compound & space group & case & method & remark & result \\
\hline
RuSi & No. 221 & suspended 0.48 nm diameter [110]-oriented nanowire, 6 atoms/cell, cell formula Ru$_3$Si$_3$, 300 K, I ∥ wire axis & RPBE on rescaled r2SCAN geometries & not checked against measurements; gapped, so only thermal carriers conduct and the value is very unsure & ballistic conductance 0.315 G₀; ballistic conductance normalised to cross-sectional area 0.132 ×10¹⁵ S/m²; bulk-normalized ballistic conductance per area 0.300; conductivity relative to bulk at the same constant relaxation time 0.0559 \\
O vacancy near the interface of a-Al$_2$O$_3$ on In$_2$O$_3$(001) in the bixbyite (Ia-3) structure & - & 1.1 Å into the amorphous Al2O3 from interface 2, total charge +1, reaction: H in the O vacancy → the vacancy + H on a nearby anion & HISS & one path at one site in one model; an end point may not be fully relaxed; the path dips below its start; the products have a lower arrangement; not checked against measurements & ΔE$_{rxn}$ 1.00 eV \\
pristine Cu(111) & - & ordered monolayer of the phosphonic acid C2H7O3P (R-PO(OH)2 → RPO3H* + ½ H2, R = ethyl) & r2SCAN+rVV10 on rev-vdW-DF2 geometries & not checked against measurements; a small difference, which magnifies errors & reaction energy per additional molecule as coverage goes from 3.64 to 4.55 nm⁻² (negative if favourable) -1.8 eV; reaction energy per additional molecule as coverage goes from 4.55 to 5.21 nm⁻² (negative if favourable) -1.2 eV \\
Si-terminated MoSi$_2$(10-11) slab (hexagonal bulk structure) with MoOCl adsorbed & - & - & r2SCAN+rVV10//rev-vdW-DF2 & the same calculation in rev-vdW-DF2 missed its lab check & energy of adsorption (negative = exothermic) -5.34 eV; energy of formation from Mo(s), HCl(g), H$_2$O(g) and H$_2$(g) -2.07 eV \\